DFT results

## Ta2MoCN2 in Amm2, +3.6% shear strain between [001] and [100]
PET-OMAD-S (machine-learned potential) results
E_strain: 7.881 meV/atom
stress in shear: 6.220 GPa

## monoclinic ordered Ba0.5Sr0.5TiO3 in Cm, (001) plane strained biaxially by +2%, remaining dimensions unchanged
rigid-ion Morse (force field) results
remark: doubtful
E_strain: 10.75 meV/atom
mean biaxial stress (tension positive): 6.534 GPa